Crystal, Symmetry, Theory, E_f [eV atom⁻¹]
Hf6C, P-31m, r2SCAN meta-GGA, -0.28
SrMg2Pt, Cmcm, r²SCAN+rVV10, -0.61
Y4ScN4, I4/m, r2SCAN meta-GGA, -1.73
Lu2MoTc3, P6_3/mmc, r2SCAN meta-GGA, -0.22